Crystal	Space group	Theory	Maximum local spin moment [μ_B]
FeRbF₆	R-3	vdW-DF-cx	2.280